DFT results

| crystal | symmetry | functional | remark | ε(0) |
|---|---|---|---|---|
| AlBPSb | P3m1 | PBEsol | doubtful | 11.7 |
| ordered Sc₀.₅In₀.₅N | R3̄m | PBEsol | - | 42.6 |